DFT results

Q: What does LAK on r²SCAN geometries give for an O atom (neighbours Ga at 1.82 Å (which has 4 O), Ga at 1.86 Å (4 O), Zn at 1.98 Å (5 O); 3.28 Å from the defect) at an O vacancy (charge 0; the missing O was bonded to 2 In and 2 Zn; nearest metals In at 1.4 Å, Zn at 2.0 Å, Zn at 2.0 Å, Zn at 3.3 Å and Ga at 3.3 Å) in InGaZnO₄ quenched into the amorphous state at 270 K ps⁻¹ (remark: such values missed their lab check; a learned potential made the glass; the structure isn't a minimum in HSE06; includes a lasting rearrangement of the glass)?
A: The ¹⁷O quadrupolar coupling constant C_Q is 4.10 MHz and the quadrupole asymmetry parameter η is 0.71.